Simulation summary

At the HSE level, Cu_Si in 3C-SiC shows a closest copper–carbon distance, charge state -2 of 2.01 Å and a Cu off-site displacement, q = -2 of 0.01 Å.